Computed values

r²SCAN gives Al2Ge2O7 (space group P-1, no. 2) a theoretical density of 5.16 g/cc, an energy relative to competing phases of 38 meV atom⁻¹ and an E_coh of 5.63 eV/atom.